| Formula | Symmetry | Functional | Result |
|---|---|---|---|
| CoZn₃Cr₈O₁₆ | C222 | PBE+U | volume 11 Å³/atom |
| Na₆ZnS₄ | P6₃mc | r2SCAN | energy of formation -1.3 eV/atom |